We ran r2SCAN+D3(BJ) on monoclinic selenium monosulfide (SeS) in C2, no. 5 (C2-ordered, unlike-pair fraction 100%) and found that its calculated smallest direct gap is 1.450 eV.
We ran HSE06 on hexagonal germanium carbide (GeC) in P63/mmc, no. 194 (initially P63/mmc) and found that its calculated smallest direct gap is 2.076 eV.